Formula, Space group, Method, Conduction-band effective mass along b [mₑ], Electron effective mass along the a axis [mₑ], Electron effective mass me* along the c direction [mₑ]
CaLu₂S₄, "Pnma, no. 62", DFT-r2SCAN, 0.26, 0.56, 1.1